First-principles data

We ran LC-ωPBE-D3(BJ)/SMD//B3LYP-D4 on the aqueous cleavage of the Sn-O bond of Sn(CH3)2(OH)-OSn(OH)2CH3 (a cluster model of a tin-oxo resist) by H2O2 (keeping its O-O bond) (with 3 extra explicit water molecules and 1 M etchant, route where the new group first attaches to the metal) (remark: this method missed its lab check; includes the metal's uptake of water; the metal may hold too few waters; forms with a further bridge, which can be much lower, were left out) and found that its G(reactant complex) − G(separated reactants) at 25 °C is -3.0 kJ/mol, its activation free energy ΔG‡ from the isolated reactants to TS1 at 25 °C (H transfer with formation of the Sn-O bond) is 16.9 kJ/mol, its G(intermediate) − G(separated reactants) at 25 °C (bond intact, new non-aqua ligand on the metal) is -5.2 kJ/mol and its Gibbs free energy of the product complex relative to the separated reactants at 25 °C is 5.8 kJ/mol.
We ran ωB97M-V/C-PCM//B3LYP-D4 on the aqueous cleavage of the Si-C bond of Si(OH)3-CH3 (a cluster model of a low-k organosilicate) by OH⁻ (1 further explicit water, etchant at 1 mol/L, associative path) (remark: this method missed its lab check; with so few waters the separated reactants lie too high, so the etchant seems too reactive) and found that its G(reactant complex) − G(separated reactants) at 25 °C is -26.2 kJ/mol, its activation free energy ΔG‡ from the isolated reactants to TS1 at 25 °C (H transfer with formation of the Si-O bond) is 17.3 kJ/mol, its Gibbs free energy of the intermediate (adduct) relative to the separated reactants at 25 °C is -0.9 kJ/mol, its ΔG(25 °C) for separated reactants → TS2 (2 H transfers accompanying Si–C cleavage) is 80.4 kJ/mol and its Gibbs free energy of the product complex relative to the separated reactants at 25 °C is -120.1 kJ/mol.
We ran PBE0-D3(BJ)/SMD//B3LYP-D4 on the aqueous cleavage of the Si-N bond of SiF3-N(CH3)2 (a cluster model of SiCN) by water (3 further explicit waters, in pure water, associative path) (remark: this method missed its lab check) and found that its G(reactant complex) − G(separated reactants) at 25 °C is 20.8 kJ/mol, its Gibbs free energy of the first transition state (Si-O bond formation) relative to the separated reactants at 25 °C is 45.9 kJ/mol, its G_rel of the 1st intermediate (adduct, T = 25 °C, referenced to separated reactants) is 24.9 kJ/mol, its ΔG(separated reactants → adduct Int2) at 25 °C is 27.5 kJ/mol, its Gibbs energy ΔG at 25 °C of the third intermediate (an adduct) referenced to infinitely separated reactants is -53.1 kJ/mol and its TS4 free energy relative to the separate reactants at 25 °C (Si-N breaks, 2 H transfers) is -13.2 kJ/mol.
When the aqueous cleavage of the Si-H bond of Si(OSiH3)2(SiH3)-H (a cluster model of silicon's native oxide) by water (helped by NH3) (3 further explicit waters, etchant at 1 mol/L, associative path) is calculated with ωB97M-V/SMD//B3LYP-D4 (remark: this method missed its lab check), the G(reactant complex) − G(separated reactants) at 25 °C is 35.9 kJ/mol, the activation free energy ΔG‡ from the isolated reactants to TS1 at 25 °C (H transfer with formation of the Si-O bond) is 47.0 kJ/mol, the Gibbs free energy of the intermediate (adduct) relative to the separated reactants at 25 °C is 29.6 kJ/mol, the free energy of the second transition state (Si–H bond breaking and hydrogen transfer) with respect to the isolated reactants at 25 °C is 64.0 kJ/mol and the Gibbs free energy of the product complex relative to the separated reactants at 25 °C is -77.3 kJ/mol.
When the aqueous cleavage of the Si-Si bond of Si(OH)2-Si on an edge of a ten-atom silicon cage capped with H, as on a (100) face (a cluster model of silicon), by OH⁻ with N(CH3)4⁺ (associative reaction path, 1 M etchant as a preformed complex, 3 added explicit waters) is calculated with LC-ωPBE-D3(BJ)/SMD//B3LYP-D4 (remark: this method missed its lab check), the G(reactant complex) − G(separated reactants) at 25 °C is -18.8 kJ/mol, the Gibbs free energy of the first transition state (Si-O bond formation) relative to the separated reactants at 25 °C is 38.8 kJ/mol, the G_rel of the 1st intermediate (adduct, T = 25 °C, referenced to separated reactants) is 7.7 kJ/mol, the ΔG of the second intermediate vs. separated reactants (bond broken, new group bound to the center, 25 °C) is -21.0 kJ/mol, the free energy of the third activated complex (H transfer) relative to the sum of the individual reactant free energies at 25 °C is -16.6 kJ/mol and the Gibbs free energy of the product complex relative to the separated reactants at 25 °C is -89.8 kJ/mol.
We ran r²SCAN-D4/SMD//B3LYP-D4 on the reaction of HBr with Ti(OH)3–OTi(OH)3 (model compound for TiO2) that cleaves the Ti–O linkage in aqueous solution (3 additional explicit water molecules, 1 M preassociated etchant, incoming ligand binds to the metal first) (remark: this method missed its lab check; includes the metal's uptake of water; the metal may hold too few waters; forms with a further bridge, which can be much lower, were left out) and found that its G(reactant complex) − G(separated reactants) at 25 °C is -31.4 kJ/mol, its Gibbs free energy of the first transition state (Ti-Br bond formation) relative to the separated reactants at 25 °C is 12.0 kJ/mol, its G(intermediate) − G(separated reactants) at 25 °C (bond intact, new non-aqua ligand on the metal) is 13.1 kJ/mol and its Gibbs free energy of the product complex relative to the separated reactants at 25 °C is 17.5 kJ/mol.
We ran r²SCAN-D4/SMD//B3LYP-D4 on the aqueous cleavage of the Si-H bond of Si-H on the dimer of a nine-atom cage cut from Si(100) and capped with H (a cluster model of silicon) by OH⁻ with N(CH3)4⁺ (associative reaction path, 1 M etchant as a preformed complex, 3 added explicit waters) (remark: this method missed its lab check) and found that its G(reactant complex) − G(separated reactants) at 25 °C is 26.6 kJ/mol, its Gibbs free energy of the first transition state (Si-O bond formation) relative to the separated reactants at 25 °C is 48.2 kJ/mol, its Gibbs free energy of the intermediate (adduct) relative to the separated reactants at 25 °C is 25.0 kJ/mol, its free energy of the second transition state (Si–H bond breaking and hydrogen transfer) with respect to the isolated reactants at 25 °C is 52.8 kJ/mol and its Gibbs free energy of the product complex relative to the separated reactants at 25 °C is -63.7 kJ/mol.
We ran LC-ωPBE-D3(BJ)/SMD//B3LYP-D4 on aqueous-phase OH⁻ attack cleaving the Sn–N linkage of the SnF3-NHSn(OH)3 cluster representing an oxidized tin nitride surface (microsolvated by 3 additional H2O, c(etchant) = 1 mol/L, bond hydrolysis) (remark: this method missed its lab check; includes the metal's uptake of water; the metal may hold too few waters; forms with a further bridge, which can be much lower, were left out) and found that its G(reactant complex) − G(separated reactants) at 25 °C is -244.8 kJ/mol and its Gibbs free energy of the product complex relative to the separated reactants at 25 °C is -237.2 kJ/mol.
When the aqueous reaction of HF with Si(OH)3–NH2 (a molecular model of silicon nitride) to cleave the Si–N linkage (4 additional explicit water molecules, 1 M etchant, associative mechanism) is calculated with DLPNO-CCSD(T)/CBS//B3LYP-D4 plus ωB97M-V/SMD solvation (remark: this method missed its lab check), the G(reactant complex) − G(separated reactants) at 25 °C is 6.1 kJ/mol, the Gibbs free energy of the first transition state (Si-F bond formation) relative to the separated reactants at 25 °C is 15.8 kJ/mol, the Gibbs free energy of the intermediate (adduct) relative to the separated reactants at 25 °C is -43.3 kJ/mol, the Gibbs free energy of TS2 (Si–N bond cleavage) relative to the separated reactants at 25 °C is -28.0 kJ/mol and the Gibbs free energy of the product complex relative to the separated reactants at 25 °C is -43.2 kJ/mol.
When the aqueous reaction of HF with Si(OH)3–NHSiH3 (a molecular model of silicon nitride) to cleave the Si–N linkage (etchant at 1 mol/L, no additional explicit waters, associative path) is calculated with DLPNO-CCSD(T)/CBS//B3LYP-D4 plus ωB97M-V/SMD solvation (remark: this method missed its lab check), the G(reactant complex) − G(separated reactants) at 25 °C is 7.4 kJ/mol, the activation free energy ΔG‡ from the isolated reactants to TS1 at 25 °C (H transfer with formation of the Si-F bond) is 60.3 kJ/mol, the Gibbs free energy of the intermediate (adduct) relative to the separated reactants at 25 °C is -37.3 kJ/mol, the Gibbs free energy of TS2 (Si–N bond cleavage) relative to the separated reactants at 25 °C is -26.4 kJ/mol and the Gibbs free energy of the product complex relative to the separated reactants at 25 °C is -56.3 kJ/mol.
We ran ωB97M-V/C-PCM//B3LYP-D4 on the NH3-facilitated reaction of water with SiF3-H that breaks the Si–H bond in aqueous solution (3 additional explicit water molecules, 1 M etchant, associative mechanism) (remark: this method missed its lab check) and found that its G(reactant complex) − G(separated reactants) at 25 °C is 39.0 kJ/mol, its G_rel of the 1st intermediate (adduct, T = 25 °C, referenced to separated reactants) is -34.8 kJ/mol, its free energy of the second transition state (formation of the Si–O bond) relative to the isolated reactants at 25 °C is -0.4 kJ/mol, its ΔG(separated reactants → adduct Int2) at 25 °C is -5.5 kJ/mol, its Gibbs energy of the third transition state relative to the separated reactants (Si-H breaks and 3 H transfers, 25 °C) is 59.5 kJ/mol and its Gibbs free energy of the product complex relative to the separated reactants at 25 °C is -127.0 kJ/mol.
We ran r²SCAN-D4/SMD//B3LYP-D4 on the aqueous cleavage of the Ti-O bond of Ti(OH)F2-OTi(OH)3 (a cluster model of TiO2) by water (3 further explicit waters, in pure water, hydrolysis) (remark: this method missed its lab check; includes the metal's uptake of water; the metal may hold too few waters; forms with a further bridge, which can be much lower, were left out) and found that its G(reactant complex) − G(separated reactants) at 25 °C is -29.3 kJ/mol, its Gibbs energy of the activated complex for titanium–oxygen bond rupture minus that of the isolated reactants at 25 °C is 14.5 kJ/mol and its Gibbs free energy of the product complex relative to the separated reactants at 25 °C is -3.5 kJ/mol.